DFT results

We ran AM05 on Pb_Al (next to 6 Al and 8 Fe) in Fe2NiAl3 (space group P4/mmm) (1 in every 12 substituted) and found that its electronic density of states near the Fermi level (within about 0.4 eV) is 0.864 states/eV per atom, its spin polarisation of the electronic states near the Fermi level is -18.88 % and its maximum local spin moment is 0.234 Bohr magnetons.
We ran DFT-HSE06 on CsSrBi(100) surface (space group P4/nmm) (11.4 Å thick film) and found that its computed E_g (direct) is 1.208 eV.